DFT results

With r2SCAN+U shifted to the HSE06 gap, we obtain for ZnGaVO4 (C2/m, monoclinic) a n(589 nm) for E ⊥ bc of 1.97, a RI at 589 nm (along c) of 2.02 and a refractive index for 589 nm light polarised parallel to the b-axis of 2.14. With r2SCAN shifted to the HSE06 gap, we obtain for KSr2GaO4 (Cmcm, orthorhombic) a real part of the refractive index for E ∥ a at 589 nm of 1.80, a refractive index for 589 nm light polarised parallel to the b-axis of 1.78 and a RI at 589 nm (along c) of 1.77. With r2SCAN+U+rVV10 shifted to the HSE06 gap, we obtain for RbLiFe2Br8 (C2/m, monoclinic) a refractive index at 589 nm for light polarized at 27° to a of 1.97, a refractive index at 589 nm nearly normal to the ac plane of 1.99 and a refractive index (589 nm, 37° from c) of 2.01. Calculations on C14H12MnN2O6 (P21/c) with r2SCAN+rVV10 shifted to the HSE06 gap yield a refractive index (589 nm, 17° from c) of 1.55, a refractive index for 589 nm light polarised parallel to the b-axis of 1.90 and a refractive index at 589 nm for light polarized at 17° to a of 2.36. Calculations on Na3In(PO4)2 (P21/c, monoclinic) with r2SCAN shifted to the HSE06 gap yield a refractive index at 589 nm for light polarized at 54° to a of 1.62, a refractive index for 589 nm light polarised parallel to the b-axis of 1.63 and a refractive index (589 nm, 20° from c) of 1.63. With r2SCAN shifted to the HSE06 gap, we obtain for orthorhombic Zr2WO4(PO4)2 a real part of the refractive index for E ∥ a at 589 nm of 1.76, a refractive index for 589 nm light polarised parallel to the b-axis of 1.77 and a RI at 589 nm (along c) of 1.76. With r2SCAN+U shifted to the HSE06 gap, we obtain for Mn7(HPO4)4(PO4)2 (P-1, triclinic) a refractive index at 589 nm for light polarized at 29° to a of 1.67, a refractive index (589 nm, 43° from c) of 1.68 and a refractive index at 589 nm in a direction 39° from the b axis of 1.70. With r2SCAN+U shifted to the HSE06 gap, we obtain for Sr3Mn2O6 (R-3c) an ordinary index no at 589 nm (E ⊥ c) of 2.09 and a RI at 589 nm (along c) of 2.23.